Calculated properties

r²SCAN gives Ce2ONS (#156) a formation enthalpy of -2.68 eV atom⁻¹.
r²SCAN gives Y7RuS5 (Cmc21) an average volume per atom of 22.5 A^3/atom.
r²SCAN gives W2NiIr (#25) a wavelength of the reflectance dip of 490 nm and a R_min at the reflectivity dip of 53 %.
r²SCAN predicts that YCoRuP2 (I-4m2) has a worst-axis resistivity scaling figure of merit ρ_0 × λ of 18.4 ×10⁻¹⁶ Ω m².
r²SCAN predicts that BaSnF6 (#67) has an electron effective mass along a of 0.65 m_e, an effective electron mass in the b direction of 0.71 m_e and an effective electron mass in the c direction of 0.81 m_e.
HSE06 gives Ba7Bi(BO3)6 (#148) a theoretical VBM–CBM gap of 0.99 eV.
r²SCAN predicts that the 193Ir Mössbauer spectrum of LaTa2Ir2 (I4/mmm) has an isomeric shift of iridium referred to Ir metal of 2.67 mm/s.
r²SCAN gives Ta5Ge3 (#140) a partial DOS of Ta 5d states at E_F per eV and Ta atom of 0.55, a partial DOS of Ge 4s states at E_F per eV and Ge atom of 0.011 and a partial DOS of Ge 4p states at E_F per eV and Ge atom of 0.084.
r2SCAN+rVV10 gives RuHBr4 (#15) a valence-band density-of-states effective mass of 9.9 m_e, an effective DOS N_v (T = 300 K) of 7.8e+20 cm⁻³ and a splitting between the top valence band and the next same-spin band of 0.00 eV.
r2SCAN+rVV10 predicts that InSnSb (P63mc) has a spectral extent of optical hyperbolicity of 0.00 eV and an average imaginary part of the interband relative permittivity (800–2500 nm) of 53.
r²SCAN gives WFe2Ir (#123) a principal EFG component V_zz at the W site of 2.91 ×10²¹ V/m², a η of the EFG at W of 0.00, a principal EFG component V_zz at the Fe site of 3.25 ×10²¹ V/m² and a η of the EFG at Fe of 0.44.
r2SCAN+rVV10 gives CsLaTeBr2 (#63) an electron DOS effective mass of 1.1 m_e, an electron effective density of states (Nc) at 300 K of 3.1e+19 cm⁻³, a spacing of the two lowest CBs of 1.50 eV, a hole effective mass m_p* of 11 m_e, a valence-band density-of-states effective mass of 12 m_e and an effective DOS N_v (T = 300 K) of 9.9e+20 cm⁻³.
r2SCAN+rVV10 gives NiIrSe4 (#12) an elastic stiffness C11 of 81.5 GPa, an elastic stiffness C12 of 36.8 GPa, an elastic stiffness C13 of 58.6 GPa, an elastic stiffness C22 of 169 GPa, an elastic stiffness C23 of 61.7 GPa and an elastic stiffness C33 of 113 GPa.
r²SCAN gives YAgGa2Al2 (#164) a wavelength of the reflectance dip of 460 nm and a R_min at the reflectivity dip of 57 %.
r²SCAN gives PdAuZn (#8) an elastic stiffness C46 of -2.6 GPa.
r2SCAN+SOC predicts that ScVNi2Sn2 (#31) has a spin-orbit-induced spin splitting in the valence band of 0.00 meV, a valence-band spin-splitting constant of 0.11 eV Å, a spin-orbit-induced spin splitting in the conduction band of 0.00 meV and a k-linear conduction-band spin-splitting coefficient of 0.11 eV Å.